First-principles data

DFT (r2SCAN) run on Co-Cu-In compound CoCu4In (space group F-43m), +0.8% isotropic strain within the (001) plane (remark: doubtful: the cells may be in different spin or electronic states, so their differences needn't come from the stated change) finished: net magnetic moment = 0.32 μB/atom
DFT (PBEsol) run on SbGaF6 (space group R-3) (remark: doubtful) finished: mean electron effective mass = 0.75 m_e
DFT (PBEsol) run on Hf2GeSiO8 (space group P-4m2), biaxially strained by +1.5% in the (001) plane, cell otherwise fixed finished: hole mass (harmonic mean over directions) = 3.246 m_e, energy relative to the unstrained cell = 6.551 meV/atom, mean in-plane stress, positive in tension = 6.194 GPa
BEEF-vdW run on platinum aluminum silicide PtAl4Si (space group P4/mmm) finished: lowest optical phonon at the zone centre (negative if imaginary) = 133.9 cm⁻¹
PBEsol+DMFT run on Fe3NiSi4 (space group R3) finished: largest lasting moment of a d shell in the paramagnet = 0.398 μB, largest instantaneous moment of a d shell = 1.644 μB, mass enhancement of the quasiparticles = 1.519
DFT (r2SCAN) run on titanium niobium tin arsenide TiNbSn2As2 (space group P4mm), +3% isotropic strain within the (001) plane finished: density of states within about 0.2 eV of the Fermi level = 0.383 states/eV per atom, energy relative to the unstrained cell = 26.63 meV/atom, mean in-plane stress, positive in tension = 6.555 GPa
r²SCAN+rVV10 run on Al4N2PSb (space group Cm), fixed Ga4N2PSb cell finished: mean distance to the nearest neighbour = 2.024 Å, mean distance from the Al site to its first shell of neighbours = 2.018 Å
OFR2 run on MoTa2Se2Te4 (space group P3m1) finished: density of states within about 0.2 eV of the Fermi level = 0.702 states/eV per atom
HSE06+D3(BJ) run on C5H4N2O2 (space group P21/m), at 1 GPa finished: lowest optical phonon at the zone centre (negative if imaginary) = 44.24 cm⁻¹
DFT-LDA run on In5N2Sb3 (space group Imm2) finished: volume = 25.0 Å³/atom
DFT-LDA run on Fe-Co-Pt-Rh compound FeCo4Pt6Rh (space group Pmm2) finished: density of states within about 0.4 eV of the Fermi level = 1.288 states/eV per atom, spin polarisation near the Fermi level = -32.93 %, largest spin moment on one atom = 2.803 μB
RPA@r²SCAN run on Ti2CoRuSi2 (space group R3m) finished: formation energy = -0.26 eV/atom
DFT (r2SCAN) run on Pd-Cu compound Pd8Cu (space group I4/mmm) finished: density of states within about 0.2 eV of the Fermi level = 1.495 states/eV per atom, shear modulus (Hill average) = 50.97 GPa, Young's modulus (Hill average) = 139.9 GPa, elastic constant C11 = 267.9 GPa, elastic constant C12 = 113.7 GPa, elastic constant C13 = 165.5 GPa
DFT (r2SCAN) run on Ni4Au5 (space group I4/mmm) (remark: doubtful) finished: spin polarisation near the Fermi level = -63.43 %
GW (G0W0 from PBEsol) run on PdS2O5 (space group C2/c), +1.2% isotropic strain within the (010) plane finished: calculated smallest direct gap = 2.523 eV
HSE06+D3 run on C4H6N2S2Si (space group Pmmn) finished: volume = 14.0 Å³/atom